short-circuited SrNbO3/KNbO3/SrNbO3 (001) capacitor with a tetragonal P4mm film and SrO-terminated electrodes, 17 cation planes thick, ending in NbO2, cubic perovskite SrNbO3 strained to fit the film, started as one domain, polarity named as it started, planes counted from the interface that the polarization points away from by r²SCAN+rVV10 (remark: not checked against measurements; the film split into two opposed domains, so its polarization and field are only means) -> mean net Bader charge on the cations of cation layer 13 2.80 e, mean net Bader charge on the cations of cation layer 14 0.83 e, mean net Bader charge on the cations of cation layer 15 2.78 e, mean net Bader charge on the cations of cation layer 16 0.83 e, mean net Bader charge on the cations of cation layer 17 2.72 e
metal-ferroelectric-metal stack of (001)-oriented P4mm PbZr0.5Ti0.5O3 and Ni(001) electrodes at zero bias, 17 cation planes thick, ending in (Zr,Ti)O2, ordered alloy, fcc Ni strained to fit the film, abrupt single-domain model, planes counted from the interface that the polarization points away from by r²SCAN+rVV10 (remark: not checked against measurements) -> mean net Bader charge on the cations of cation layer 13 2.47 e, mean net Bader charge on the cations of cation layer 14 1.40 e, mean net Bader charge on the cations of cation layer 15 2.46 e, mean net Bader charge on the cations of cation layer 16 1.36 e, mean net Bader charge on the cations of cation layer 17 2.16 e